Simulation summary

SnSi5 in P3m1; DFT (PBEsol); cell parameter a: 3.969 Å; unit cell dimension c: 9.771 Å; crystal density: 3.229 g/cm³; average nearest-neighbor distance ⟨d_NN⟩: 2.386 Å